First-principles data

* Au2AgIn (I-4m2), (100) surface, 4.1 Å film: DFT (PBEsol) calculated band gap Eg 0.00 eV
* TiTaNb2N4 (P4mm), neutral N vacancy (next to 1 Nb, 1 Ta and 4 Ti), 32-atom cell: DFT (PBEsol) mean density of states in a window of roughly ±0.4 eV centred on EF 0.453 states/eV per atom
* RhSn (P6₃/mmc, #194), (101̄0) facet, 10.1 Å slab: DFT-LDA (remark: doubtful: it includes the strain energy of another functional's geometry) E_surf 1.34 J/m²
* La₂NiS (Cmcm, #63), neutral v_La center (7-fold site), 32 atoms per supercell, pure elements as reference: r2SCAN meta-GGA E_form 2.86 eV
* ZrNbV4 (F-43m), Mo substituting for V, 1 in 16: r2SCAN meta-GGA lattice parameter along the a axis 7.251 Å, average of the 6 shortest interatomic distances from the doping site 2.564 Å, volumetric strain based on volume per atom 0.816 %
* ordered Ta₂Se₀.₂₅S₀.₇₅ (I4mm, #107): mBEEF (remark: doubtful: it includes the strain energy of another functional's geometry) mixing energy relative to Ta₂Se and Ta₂S in the P4/nmm structure -1.034 meV atom⁻¹
* ScCoZn (P31m, #157): HISS mean density of states in a window of roughly ±0.4 eV centred on EF 0.523 states/eV per atom
* BaCoAuP (P4/nmm), (100) surface, 3.8 Å film: HSE06 hybrid DFT (remark: doubtful: a missing or small moment may come from starting with too little spin, or none) maximum local spin moment 0.000 μ_B